CaCuBi (P63/mmc), compare: mixture
functional: LDA
V<sub>0</sub> (LDA): 22.95 Å³/atom
LDA formation energy: -0.523 eV/atom

trigonal Mn<sub>3</sub>S<sub>4</sub>Se<sub>2</sub> (P3m1)
functional: r2SCAN
bulk elastic modulus: 25 GPa